According to r²SCAN molecular dynamics, the recoil ejection of O from the surface of initially bare TiN(100), then modified (N replaced by 2 O: 8.4 per nm²) (outermost surface O, 2-fold coordinated to Ti, kicked straight out along the normal, lateral cell area 0.71 nm², 0 K) (remark: not checked against measurements) has an outward kinetic energy of the emitted oxygen atom far from the surface, estimated for a recoil of 11.01 eV of 0.38 eV and an outward kinetic energy of the emitted oxygen atom far from the surface, estimated for a recoil of 13.27 eV of 2.98 eV.